Calculated properties

Within BEEF-vdW on rescaled rev-vdW-DF2 geometries, C in place of one Mo atom in the top plane of the stepped Mo(321) surface (C relaxes off the site) (remark: the same calculation in rev-vdW-DF2 missed its lab check on pure metals) is found to have a ΔE_sub for C replacing Mo, with μ(C) = E(CH₄, gas) − 2 E(H₂, gas) and μ(Mo) = E(solid Mo) per atom of 0.96 eV and an E_segr from a like site at 4.0 Å depth to this site (negative if exothermic) of -2.93 eV.
one Ga-for-Si substitution 4.2 Å deep in TaSi₂(101̄2) with Si termination was studied in r2SCAN+rVV10 on rescaled rev-vdW-DF2 geometries (remark: the same calculation in rev-vdW-DF2 missed its lab check on pure metals), where its E_form(Ga_Si) with respect to GaH₃(g) − 3/2 H₂(g) and solid Si equals -1.07 eV.
the Zn_Rh defect 5.2 Å below the Rh(110) surface was studied in rev-vdW-DF2 (remark: this method missed its lab check on pure metals), where its E_sub (Zn replacing Rh, solid Zn and Rh as references) equals -0.47 eV.
Within BEEF-vdW on rescaled rev-vdW-DF2 geometries, a single Ge-for-Mo substitution 5.0 Å under the terminating Si plane of tetragonal MoSi₂(112) (remark: the same calculation in rev-vdW-DF2 missed its lab check on pure metals) is found to have an E_sub (Ge replacing Mo, solid Ge and Mo as references) of 4.60 eV.